TaHf2C3 [Immm] was studied in PET-OMat-S (machine-learned potential), where its incompressibility equals 257 GPa.
Within PET-MAD-S 1.6 (machine-learned potential), Cd3Mg3S3Te2Se [P31m] is found to have an incompressibility of 48 GPa.